First-principles data

| formula | space group | functional | result |
|---|---|---|---|
| CsLiLa2S4 | Cmcm | r2SCAN+rVV10 | Vzz(Cs) -3.92 ×10²¹ V/m²; quadrupole asymmetry parameter for cesium 0.56; absolute value of the nuclear quadrupole coupling constant of cesium 0.325 MHz; highest zero-field quadrupole resonance frequency of the Cs nuclei 0.067 MHz; Vzz(Li) -0.07 ×10²¹ V/m²; quadrupole asymmetry parameter for lithium 0.57 |
| BiSbF8 | P21/m, #11 | r2SCAN+rVV10 | Vzz(Bi) 31.7 ×10²¹ V/m²; quadrupole asymmetry parameter for bismuth 0.27; absolute value of the nuclear quadrupole coupling constant of bismuth 323 MHz; highest zero-field quadrupole resonance frequency of the Bi nuclei 53.5 MHz; Vzz(Sb) 3.88 ×10²¹ V/m²; quadrupole asymmetry parameter for antimony 0.32 |
| La2PdAgAs2O2 | P-4m2, #115 | r2SCAN | Vzz(As) -5.63 ×10²¹ V/m²; quadrupole asymmetry parameter for arsenic 0.29; absolute value of the nuclear quadrupole coupling constant of arsenic 42.3 MHz; highest zero-field quadrupole resonance frequency of the As nuclei 21.5 MHz |
| Mg2WB6 | P6/mmm, #191 | r2SCAN | Vzz(B) 1.04 ×10²¹ V/m²; quadrupole asymmetry parameter for boron 0.24; absolute value of the nuclear quadrupole coupling constant of boron 1.02 MHz; highest zero-field quadrupole resonance frequency of the B nuclei 0.514 MHz |
| TlSb(SO4)2 | P-3, #147 | r2SCAN | Vzz(S) -2.65 ×10²¹ V/m²; quadrupole asymmetry parameter for sulfur 0.00; absolute value of the nuclear quadrupole coupling constant of sulfur 4.45 MHz; highest zero-field quadrupole resonance frequency of the S nuclei 2.22 MHz |
| La3Sc2 | R-3m, #166 | r2SCAN | Vzz(Sc) 1.93 ×10²¹ V/m²; quadrupole asymmetry parameter for scandium 0.02; absolute value of the nuclear quadrupole coupling constant of scandium 10.3 MHz; highest zero-field quadrupole resonance frequency of the Sc nuclei 2.20 MHz |
| AgGaSiSe4 | I-4 | r2SCAN+rVV10 | Vzz(Ag) 5.62 ×10²¹ V/m²; quadrupole asymmetry parameter for silver 0.00; Vzz(Ga) 1.96 ×10²¹ V/m²; quadrupole asymmetry parameter for gallium 0.00; absolute value of the nuclear quadrupole coupling constant of gallium 8.12 MHz; highest zero-field quadrupole resonance frequency of the Ga nuclei 4.06 MHz |
| Zn2MnTaO6 | P1 | r2SCAN+U | Vzz(Mn) -2.35 ×10²¹ V/m²; quadrupole asymmetry parameter for manganese 0.27; absolute value of the nuclear quadrupole coupling constant of manganese 18.7 MHz; highest zero-field quadrupole resonance frequency of the Mn nuclei 5.54 MHz; Vzz(Ta) -15.7 ×10²¹ V/m²; quadrupole asymmetry parameter for tantalum 0.21 |
| Co2O(AsO4) | Pnnm | r2SCAN+U | Vzz(As) 7.73 ×10²¹ V/m²; quadrupole asymmetry parameter for arsenic 0.01; absolute value of the nuclear quadrupole coupling constant of arsenic 58.1 MHz; highest zero-field quadrupole resonance frequency of the As nuclei 29.0 MHz |
| ZnGa | P4/mmm, #123 | r2SCAN | Vzz(Zn) -0.20 ×10²¹ V/m²; quadrupole asymmetry parameter for zinc 0.00; absolute value of the nuclear quadrupole coupling constant of zinc 0.585 MHz; highest zero-field quadrupole resonance frequency of the Zn nuclei 0.175 MHz; Vzz(Ga) -0.47 ×10²¹ V/m²; quadrupole asymmetry parameter for gallium 0.00 |
| Sc3HfAs4 | Cmmm, #65 | r2SCAN | Vzz(Hf) 2.19 ×10²¹ V/m²; quadrupole asymmetry parameter for hafnium 0.68; absolute value of the nuclear quadrupole coupling constant of hafnium 178 MHz; highest zero-field quadrupole resonance frequency of the Hf nuclei 36.4 MHz |
| CsTlMoCl6 | P312, #149 | r2SCAN+U+rVV10 | Vzz(Cs) 0.23 ×10²¹ V/m²; quadrupole asymmetry parameter for cesium 0.00; absolute value of the nuclear quadrupole coupling constant of cesium 0.019 MHz; highest zero-field quadrupole resonance frequency of the Cs nuclei 0.004 MHz; Vzz(Tl) 8.37 ×10²¹ V/m²; quadrupole asymmetry parameter for thallium 0.00 |